Simulation summary

Within MS-PBEl, a neutral gallium vacancy defect (site 2 of 2) in ordered In0.5Ga0.5Sb (C222) (supercell of 36 atoms) is found to have a density of states N(E) averaged over approximately EF ± 0.4 eV of 0.433 states/eV per atom.